Simulation summary

Compound, System, Method, Remark, Result
S + Lu system (two neutral atoms in free space), "lowest-energy electronic solution found, vs. two non-interacting atoms", scalar-relativistic LDA, not checked against measurements, interaction energy (1.2 Å apart) 46.80 eV; interaction energy (1.3 Å apart) 29.23 eV; interaction energy (1.4 Å apart) 17.65 eV; interaction energy (1.5 Å apart) 9.555 eV; interaction energy (1.6 Å apart) 3.820 eV; interaction energy (1.8 Å apart) -2.811 eV
K + Y system (two neutral atoms in free space), "lowest-energy electronic solution found, vs. two non-interacting atoms", scalar-relativistic LDA, not checked against measurements, interaction energy (2 Å apart) 3.309 eV; interaction energy (2.2 Å apart) 1.473 eV; interaction energy (2.4 Å apart) 0.570 eV; interaction energy (2.6 Å apart) 0.081 eV; interaction energy (2.8 Å apart) -0.203 eV; interaction energy (3 Å apart) -0.354 eV
an isolated pair of neutral Si and Pd atoms, "lowest electronic state found, relative to the separate atoms", scalar-relativistic PBE0, not checked against measurements, interaction energy (1.8 Å apart) -1.677 eV; interaction energy (2 Å apart) -2.819 eV
Mn + Zr system (two neutral atoms in free space), "lowest-energy electronic solution found, vs. two non-interacting atoms", scalar-relativistic CCSD(T), not checked against measurements, interaction energy (0.35 Å apart) 4509.9 eV; interaction energy (0.4 Å apart) 3126.7 eV; interaction energy (0.45 Å apart) 2246.5 eV; interaction energy (0.5 Å apart) 1644.8 eV; interaction energy (0.6 Å apart) 926.2 eV; interaction energy (0.7 Å apart) 529.4 eV
Cu + Sb system (two neutral atoms in free space), "lowest-energy electronic solution found, vs. two non-interacting atoms", scalar-relativistic LDA, not checked against measurements, interaction energy (1.3 Å apart) 37.19 eV; interaction energy (1.4 Å apart) 22.50 eV; interaction energy (1.5 Å apart) 13.13 eV; interaction energy (1.6 Å apart) 7.074 eV; interaction energy (1.8 Å apart) 0.636 eV; interaction energy (2 Å apart) -1.930 eV
V + Cd system (two neutral atoms in free space), "lowest-energy electronic solution found, vs. two non-interacting atoms", scalar-relativistic LDA, not checked against measurements, interaction energy (0.25 Å apart) 11225.1 eV; interaction energy (0.3 Å apart) 7266.7 eV; interaction energy (0.35 Å apart) 4885.6 eV; interaction energy (0.4 Å apart) 3412.8 eV; interaction energy (0.45 Å apart) 2457.8 eV; interaction energy (0.5 Å apart) 1820.4 eV
Sb + La system (two neutral atoms in free space), "lowest-energy electronic solution found, vs. two non-interacting atoms", scalar-relativistic r2SCAN, not checked against measurements; r2SCAN's free La atom has a configuration that isn't the lowest in CCSD(T), interaction energy (2 Å apart) 5.482 eV; interaction energy (2.2 Å apart) 0.460 eV; interaction energy (2.4 Å apart) -1.964 eV; interaction energy (2.6 Å apart) -2.836 eV
an isolated pair of neutral Ne and P atoms, "lowest electronic state found, relative to the separate atoms", scalar-relativistic LDA, not checked against measurements, interaction energy (0.35 Å apart) 991.2 eV; interaction energy (0.4 Å apart) 713.9 eV; interaction energy (0.45 Å apart) 535.3 eV; interaction energy (0.5 Å apart) 416.1 eV; interaction energy (0.6 Å apart) 257.3 eV; interaction energy (0.7 Å apart) 147.5 eV
S + Te system (two neutral atoms in free space), "lowest-energy electronic solution found, vs. two non-interacting atoms", scalar-relativistic r2SCAN, not checked against measurements, interaction energy (2.2 Å apart) -3.828 eV
C + Tl system (two neutral atoms in free space), "lowest-energy electronic solution found, vs. two non-interacting atoms", scalar-relativistic ωB97M-V, not checked against measurements, interaction energy (0.5 Å apart) 792.0 eV; interaction energy (0.6 Å apart) 445.8 eV; interaction energy (0.7 Å apart) 257.5 eV
Be + Zn system (two neutral atoms in free space), "lowest-energy electronic solution found, vs. two non-interacting atoms", scalar-relativistic LDA, not checked against measurements, interaction energy (2.4 Å apart) -0.311 eV
V + Co system (two neutral atoms in free space), "lowest-energy electronic solution found, vs. two non-interacting atoms", scalar-relativistic PBE0, not checked against measurements, interaction energy (0.5 Å apart) 1075.9 eV; interaction energy (0.6 Å apart) 539.9 eV; interaction energy (0.7 Å apart) 288.4 eV; interaction energy (0.8 Å apart) 163.2 eV; interaction energy (0.9 Å apart) 94.67 eV; interaction energy (1 Å apart) 54.47 eV
an isolated pair of neutral Cl and Kr atoms, "lowest electronic state found, relative to the separate atoms", scalar-relativistic Hartree-Fock, not checked against measurements, interaction energy (0.5 Å apart) 1207.0 eV; interaction energy (0.6 Å apart) 681.4 eV; interaction energy (0.7 Å apart) 423.0 eV; interaction energy (0.8 Å apart) 280.3 eV; interaction energy (0.9 Å apart) 190.1 eV; interaction energy (1 Å apart) 129.1 eV
Cd + In system (two neutral atoms in free space), "lowest-energy electronic solution found, vs. two non-interacting atoms", scalar-relativistic MP2, "not checked against measurements; less sure, as one determinant describes the pair poorly", interaction energy (1.1 Å apart) 179.6 eV
an isolated pair of neutral C and Ta atoms, "lowest electronic state found, relative to the separate atoms", scalar-relativistic r2SCAN, not checked against measurements, interaction energy (0.5 Å apart) 665.0 eV; interaction energy (0.6 Å apart) 369.1 eV; interaction energy (0.7 Å apart) 210.2 eV
Sc + Ga system (two neutral atoms in free space), "lowest-energy electronic solution found, vs. two non-interacting atoms", scalar-relativistic MP2, not checked against measurements, interaction energy (0.5 Å apart) 1166.9 eV; interaction energy (0.6 Å apart) 622.7 eV; interaction energy (0.7 Å apart) 363.2 eV; interaction energy (0.8 Å apart) 227.2 eV; interaction energy (0.9 Å apart) 147.7 eV; interaction energy (1 Å apart) 97.20 eV